Calculated properties

As measured, V2O5 (orthorhombic, Pmmn) has a cohesive energy of 3802 kJ/mol (atomization energy at 0 K) and a density of 3.35 g/cm³. According to r2SCAN+rVV10, V2O5 (space group Pnma) has an energy above hull of 55 meV/atom, a cohesive energy of 5.90 eV/atom and a density of 3.00 g/cm³.

According to r2SCAN+U, Ni3Fe4(PO4)6 (space group P-1, No. 2) has an energy above hull of 0.0 meV/atom and a density of 3.98 g/cm³.

At the r2SCAN+rVV10 level, NaSmTe2 (space group R-3m) (remark: 4f levels left out) shows an energy above hull of 0.0 meV/atom, a density of 5.54 g/cm³ and a formation energy with spin-orbit coupling of -1.566 eV/atom.

According to r2SCAN meta-GGA, KZnP (space group P6_3/mmc, No. 194) has an energy above hull of 0.0 meV/atom, a cohesive energy of 2.50 eV/atom and a density of 3.10 g/cm³.

At the r2SCAN+U level, ZnW2O6 (space group Cc, No. 9) shows an energy above hull of 105 meV/atom and a density of 8.24 g/cm³.

According to r2SCAN meta-GGA, Sr3Cu2Sc2O5Se2 (space group I4/mmm, No. 139) has an energy above hull of 9 meV/atom, a cohesive energy of 5.52 eV/atom and a density of 5.31 g/cm³.

According to r2SCAN meta-GGA, double perovskite Sr2EuRuO6 has an energy above hull of 0.0 meV/atom, a cohesive energy of 5.44 eV/atom and a density of 6.22 g/cm³.

At the r2SCAN meta-GGA level, SrGe6N8 (space group Imm2, No. 44) shows an energy above hull of 0.0 meV/atom, a cohesive energy of 4.55 eV/atom and a density of 5.17 g/cm³.